First-principles data

r2SCAN meta-GGA predicts that As₂BiCs₄RbSi (P2₁/m) (temperature: 300) has a κph ∥ c (300 K, BTE, r2SCAN) of 0.21 W/m·K. r²SCAN+rVV10 predicts that Rb₃Re₄Te₁₀Tl (R3) (temperature: 300) has a κph ∥ c (300 K, BTE, r2SCAN) of 0.19 W/m·K. r²SCAN+rVV10 gives Al₂BeN₄Si (I4̄) (temperature: 300, grain: 20) a κph ∥ c (300 K, BTE, r2SCAN) of 130.09 W/m·K. r2SCAN meta-GGA predicts that PtGe2O6 (P42/mnm) (temperature: 300) has a κph ∥ c (300 K, BTE, r2SCAN) of 44.16 W/m·K and a lattice heat conductivity over linear thermal expansivity (λ_lat/α) at 300 K with the r2SCAN functional of 8.08 MW/m. r2SCAN meta-GGA gives CdGeTeO6 (P312) (temperature: 300) a κph ∥ c (300 K, BTE, r2SCAN) of 5.90 W/m·K. r2SCAN meta-GGA gives As₂Sn (Pnma) (temperature: 300) a κph ∥ c (300 K, BTE, r2SCAN) of 2.85 W/m·K. Measurements on Al0.5Ga0.5As (alloy, F-43m) find a thermal conductivity of 11 W/(m K) (alloy). r2SCAN meta-GGA predicts that CuPt-ordered AlAs₂Ga (temperature: 300) has a κph ∥ c (300 K, BTE, r2SCAN) of 38.16 W/m·K. r2SCAN meta-GGA gives Be₄Te₅Zn (R3m) (temperature: 300) a κph ∥ c (300 K, BTE, r2SCAN) of 15.59 W/m·K and a r2SCAN isotope effect P = (κ_pure − κ_nat)/κ_nat on the lattice thermal conductivity at 300 K of 22.6 %. r2SCAN meta-GGA gives Zn3BeS4 (P-43m) (temperature: 300) a κph ∥ c (300 K, BTE, r2SCAN) of 18.13 W/m·K. r²SCAN+rVV10 predicts that AgHg2GaTe4 (I-42m) (temperature: 300) has a κph ∥ c (300 K, BTE, r2SCAN) of 0.41 W/m·K. r²SCAN+rVV10 predicts that AsCs₂Sb (P2₁2₁2₁) (temperature: 300) has a κph ∥ c (300 K, BTE, r2SCAN) of 0.21 W/m·K. r²SCAN+rVV10 gives Cd2AuGaTe4 (I-42m) (temperature: 300) a κph ∥ c (300 K, BTE, r2SCAN) of 0.57 W/m·K. r²SCAN+rVV10 gives Se₂Sn₃Te (P2₁/c) (temperature: 300) a κph ∥ c (300 K, BTE, r2SCAN) of 1.34 W/m·K. r2SCAN meta-GGA predicts that CuGe₅Ni₄ScTi₄ (I4̄) (temperature: 300) has a κph ∥ c (300 K, BTE, r2SCAN) of 16.44 W/m·K and a r2SCAN isotope effect P = (κ_pure − κ_nat)/κ_nat on the lattice thermal conductivity at 300 K of 6.5 %. r²SCAN+rVV10 predicts that GaO₄P (I4̄) (temperature: 300) has a κph ∥ c (300 K, BTE, r2SCAN) of 5.24 W/m·K. r2SCAN meta-GGA gives BaCdFP (P4/nmm) (temperature: 300) a κph ∥ c (300 K, BTE, r2SCAN) of 2.86 W/m·K.